Computed values

a-InGaZnO4 (cooling rate 270 K/ps), Ga atom (bonded to 4 O at 1.78 to 2.01 Å), defect-free, melt-quenched sample 1
functional: LAK on r2SCAN geometries
remark: such values missed their lab check; a learned potential made the glass
C_Q (e²qQ/h) of ⁷¹Ga: 35.8 MHz